* SnHfO₄, thin (001)-oriented layer, ~10 Å thick, indexed on the ordered crystal's axes, outermost O replaced by Se: r²SCAN ionization potential 6.68 eV
* Zn₂CdSeTe₂ (I4̄m2), (100) slab, film thickness 10.7 Å: HSEsol calculated energy band gap 2.00 eV